First-principles data

[optB88-vdW] FSbSn (#187): volume = 22 Å³ per atom